DFT results

MS-PBEl run on NbRhAl2 (space group Cmmm) finished: density of states within about 0.4 eV of the Fermi energy = 0.362 states/eV per atom
r²SCAN run on tetragonal La₄SbSe₃ (space group I4/mmm, no. 139), Bi(Sb) center, on 1 of 5 sublattice sites finished: density of states within about 0.4 eV of the Fermi energy = 0.562 states/eV per atom
PBEsol run on tetragonal TiNi₂Si₂ (space group I4/mmm, no. 139), Al(Si) center, doped with 5.56% aluminum finished: density of states within about 0.4 eV of the Fermi energy = 0.688 states/eV per atom
PBEsol run on monoclinic ordered Sc₂Se₀.₅Te₂.₅ (space group C2/m, no. 12), P(Se) center, on 1 of 4 sublattice sites (remark: doubtful: it relaxed to a cell whose proportions differ from the given one's by over 8%) finished: density of states within about 0.4 eV of the Fermi energy = 0.297 states/eV per atom
HSE06 run on tetragonal Y₃ZrRh₄ (space group P4/mmm, no. 123), V(Zr)⁰ center, supercell size: 32 atoms finished: density of states within about 0.4 eV of the Fermi energy = 0.379 states/eV per atom
PBEsol run on orthorhombic MgScAu₂Si₂ (space group Amm2, no. 38), Sn(Si) center, on 1 of 8 sublattice sites finished: density of states within about 0.4 eV of the Fermi energy = 0.304 states/eV per atom
HSE06 run on trigonal ZrTa₃Al₂C₂ (space group P3m1, no. 156), Alᵢ⁰ center, supercell size: 32 atoms finished: density of states within about 0.4 eV of the Fermi energy = 0.245 states/eV per atom
r²SCAN run on D024 TiPt₃ (space group P6₃/mmc, no. 194), Cd(Pt) center (site 1 of 2), on 1 of 24 sublattice sites finished: density of states within about 0.4 eV of the Fermi energy = 0.564 states/eV per atom
TPSS run on hexagonal ScRh₆As₄ (space group P6̄m2, no. 187), V(Rh)⁰ center (4-fold site), supercell size: 33 atoms finished: density of states within about 0.4 eV of the Fermi energy = 0.520 states/eV per atom
HSE06 run on tetragonal TiMo₅Ge₂ (space group P4̄m2, no. 115), V(Mo)⁰ center (next to 4 Ge, 8 Mo and 2 Ti), supercell size: 32 atoms finished: density of states within about 0.4 eV of the Fermi energy = 0.431 states/eV per atom
SG4 run on orthorhombic Zr₄Ag₃AuZn₈ (space group Imm2, no. 44) finished: density of states within about 0.4 eV of the Fermi energy = 0.504 states/eV per atom
r2SCAN+rVV10 run on RhCo2Pt (space group P4/mmm), neutral Rh vacancy, 32-atom cell finished: density of states within about 0.4 eV of the Fermi energy = 0.863 states/eV per atom, spin polarization near E_F = -60.53 %, total spin moment m_s of the cell = 43.9 μB, largest atomic spin magnetic moment = 2.259 μB